Calculations on monoclinic C18H10F8N2O2 (C2/c) with r2SCAN+rVV10 yield an unsigned quadrupole coupling constant (QCC) of N of 4.00 MHz and a highest N NQR frequency of 3.03 MHz.